- K3SrNb2Mo2O12 in #15: r²SCAN largest atomic moment 0.52 μB, magnetisation 0.00 T, size of the spin polarisation at Fermi level 0.00 %, lead of parallel spins over the best other order -22 meV per magnetic atom
- SrAuSnF7 in #2: r²SCAN calculated least direct gap 1.92 eV
- Sc4Pt7Ge6 in #229: r²SCAN density 11.59 g/cm³, energy above competing phases 29 meV/atom, cohesive energy 5.59 eV/atom, states at Fermi level 0.44 per eV per atom
- BaSiN2 in #64: r²SCAN bulk modulus 103 GPa
- MnCr2VTe6 in #148: SCAN net moment 1.21 μB per atom
- TaMnFe3Ge in #186: r²SCAN+rVV10 calculated band gap 0.00 eV
- BaSiBi in #1: r²SCAN volume 36.5 Å³ per atom
- BaAu2Ge(110) slab in #122: r²SCAN+rVV10 (remark: perhaps lowered by a distortion) surface energy 0.42 J/m²
- Ba4TiIr2O12 in R-3m: PBE0 (remark: the magnetic order is undecided) net moment 0.00 μB per atom
- GeV3OS4 in #3: r²SCAN+rVV10 volume 16.2 Å³ per atom
- TeO3 in R-3c, (10-10) surface: r²SCAN surface energy 1.43 J/m²
- ZnSbCl7 in #12: r²SCAN+rVV10 net moment 0.00 μB per atom
- Cu3NiO5 in C2/m: r²SCAN+U volume 10.6 Å³ per atom
- K14AgBiO4(PO4)4 in #1: HSE06 calculated band gap 3.14 eV
- Li2Sc3Ti2Ga3H8 in P4/mmm: r²SCAN energy of formation -0.57 eV per atom
- Zn2Ti3O8 in P21/c: r²SCAN energy of formation -2.71 eV per atom